Simulation summary

| crystal | symmetry | system | method | result |
|---|---|---|---|---|
| NiAs-type MoN | P63/mmc | +2% biaxial strain in the (0001) plane | PET-OMAD-S (machine-learned potential) | energy relative to the unstrained cell 13.71 meV/atom; mean in-plane stress, positive in tension 11.00 GPa |
| CoPd | No. 156 | +1.2% [0001] uniaxial strain | EAM (force field) | energy relative to the unstrained cell 1.128 meV/atom; uniaxial stress, positive in tension 2.294 GPa |
| WMoTe4 | P-6m2 | -0.8% uniaxial strain along [1-100] | rVV10 | energy relative to the unstrained cell 0.598 meV/atom; uniaxial stress, positive in tension -0.896 GPa |
| ThCr2Si2-type BaRh2As2 | - | +2% [100] uniaxial strain | PET-MAD-S 1.6 (machine-learned potential) | energy relative to the unstrained cell 2.800 meV/atom; uniaxial stress, positive in tension 2.156 GPa |
| ordered In0.5Al0.5P | No. 115 | +1.6% isotropic strain within the (001) plane | LDA | energy relative to the unstrained cell 3.793 meV/atom; mean in-plane stress, positive in tension 1.681 GPa |
| W2MoGeSi5 | No. 8 | +1.5% isotropic strain within the (001) plane | PBE | energy relative to the unstrained cell 9.109 meV/atom; mean in-plane stress, positive in tension 6.894 GPa |
| zincblende CdSe | No. 216 | +2% (001) biaxial strain, out-of-plane dimension fixed | bond-order (force field) | energy relative to the unstrained cell 7.968 meV/atom; mean in-plane stress, positive in tension 2.164 GPa |
| SrCd2Sb2 | No. 164 | +2.25% (10-10) biaxial strain, out-of-plane dimension fixed | PET-OMat-S (machine-learned potential) | energy relative to the unstrained cell 7.892 meV/atom; mean in-plane stress, positive in tension 1.702 GPa |
| Sr2ZrSnO6 | No. 87 | -0.8% [001] uniaxial strain | PBEsol | energy relative to the unstrained cell 0.812 meV/atom; uniaxial stress, positive in tension -2.278 GPa |
| rutile GeO2 | P42/mnm | +1.6% biaxial strain in the (001) plane | rigid-ion Morse (force field) | energy relative to the unstrained cell 7.041 meV/atom; mean in-plane stress, positive in tension 7.208 GPa |
| PtPdAu2 | No. 10 | under uniaxial strain of +1.5% in the [001] direction, other dimensions fixed | SevenNet-0 (machine-learned potential) | energy relative to the unstrained cell 2.151 meV/atom; uniaxial stress, positive in tension 2.692 GPa |
| GaAlN2 | P3m1 | -0.8% biaxial strain in the (10-10) plane | PET-MAD-S 1.6 (machine-learned potential) | energy relative to the unstrained cell 1.711 meV/atom; mean in-plane stress, positive in tension -3.223 GPa |
| Co2NiAg | P3m1 | +1% uniaxial strain along [0001] | EAM (force field) | energy relative to the unstrained cell 0.734 meV/atom; uniaxial stress, positive in tension 1.831 GPa |
| NbReSi4 | No. 12 | +2.4% isotropic strain within the (001) plane | PET-OMAD-S (machine-learned potential) | energy relative to the unstrained cell 18.84 meV/atom; mean in-plane stress, positive in tension 8.881 GPa |
| CuAu-ordered GaAlAs2 | P-4m2 | +2% uniaxial strain along [001] | GFN1-xTB (tight binding) | energy relative to the unstrained cell 1.499 meV/atom; uniaxial stress, positive in tension 1.082 GPa |
| Zr6AlSb | C2/m | -1% biaxial strain in the (001) plane | SevenNet-l3i5 (machine-learned potential) | energy relative to the unstrained cell 1.098 meV/atom; mean in-plane stress, positive in tension -0.791 GPa |
| Hg4Zn2Se3Te3 | No. 6 | +3% (100) biaxial strain, out-of-plane dimension fixed | PET-OMat-S (machine-learned potential) | energy relative to the unstrained cell 15.02 meV/atom; mean in-plane stress, positive in tension 2.381 GPa |
| Fe3PtNi4 | No. 123 | +0.5% [001] uniaxial strain | MACE-MPA-0 (machine-learned potential) | energy relative to the unstrained cell 0.195 meV/atom; uniaxial stress, positive in tension 1.055 GPa |
| LiBiTeO6 | No. 74 | +1% isotropic strain within the (001) plane | PET-OMat-S+D3(BJ) (machine-learned potential) | energy relative to the unstrained cell 1.748 meV/atom; mean in-plane stress, positive in tension 1.705 GPa |
| cuprite (Cu2O) | - | +1.5% isotropic strain within the (001) plane | PBEsol | energy relative to the unstrained cell 0.719 meV/atom; mean in-plane stress, positive in tension 0.649 GPa |
| ordered Ga0.75Al0.25Sb | No. 156 | [1-100], [11-20] shear strain component = +2.25% | r2SCAN | energy relative to the unstrained cell 1.592 meV/atom; shear stress 0.782 GPa |
| NbCoPb | No. 216 | +4.5% (110) biaxial strain, out-of-plane dimension fixed | PET-OMAD-S (machine-learned potential) | energy relative to the unstrained cell 66.81 meV/atom; mean in-plane stress, positive in tension 12.08 GPa |
| CsCl-type CsAu | - | +1.2% [001] uniaxial strain | SevenNet-l3i5+D3(BJ) (machine-learned potential) | energy relative to the unstrained cell 0.317 meV/atom; uniaxial stress, positive in tension 0.223 GPa |
| MnGeO3 | No. 161 | -3.6% (0001) biaxial strain, out-of-plane dimension fixed | MACE-MPA-0 (machine-learned potential) | energy relative to the unstrained cell 43.06 meV/atom; mean in-plane stress, positive in tension -19.76 GPa |
| PbTiO3 | Amm2 | -2% biaxial strain in the (001) plane | PBE | energy relative to the unstrained cell 9.834 meV/atom; mean in-plane stress, positive in tension -6.209 GPa |
| Ge5Si9 | Cm | +2.4% shear strain between [001] and [010] | GFN1-xTB (tight binding) | energy relative to the unstrained cell 1.994 meV/atom; shear stress 1.160 GPa |
| NaCl-type CeO | - | -1.5% (111) biaxial strain, out-of-plane dimension fixed | SevenNet-0 (machine-learned potential) | energy relative to the unstrained cell 7.824 meV/atom; mean in-plane stress, positive in tension -5.653 GPa |
| W2MoS5Se | - | nanosheet, uniaxial ε = -1% along the shortest lattice translation | PBEsol | energy relative to the unstrained cell 1.329 meV/atom; uniaxial stress, positive in tension -1.429 N/m |
| Cd3Zn5S5Se3 | No. 8 | -0.8% [010] uniaxial strain | SevenNet-0 (machine-learned potential) | energy relative to the unstrained cell 0.267 meV/atom; uniaxial stress, positive in tension -0.453 GPa |
| Sc4Fe2InAl | Pmmm | -2.4% biaxial strain in the (010) plane | MACE-MPA-0 (machine-learned potential) | energy relative to the unstrained cell 10.93 meV/atom; mean in-plane stress, positive in tension -4.063 GPa |
| Cu6PtGa | No. 123 | -1% isotropic strain within the (110) plane | MACE-MPA-0 (machine-learned potential) | energy relative to the unstrained cell 1.689 meV/atom; mean in-plane stress, positive in tension -2.128 GPa |
| Sn4AsF4Cl | No. 8 | +1% isotropic strain within the (010) plane | vdW-DF2 | energy relative to the unstrained cell 0.568 meV/atom; mean in-plane stress, positive in tension 0.360 GPa |